PBEsol gives the Pt_Fe defect in BaFe2Al9 [P6/mmm] (1 out of 4) a density of states N(E) averaged over approximately EF ± 0.4 eV of 0.424 states/eV per atom.
r2SCAN+SOC predicts that the Y_i (q = 0) defect in Y8CP3S4 [R-3m] (32-atom host supercell) has a density of states N(E) averaged over approximately EF ± 0.4 eV of 0.349 states/eV per atom.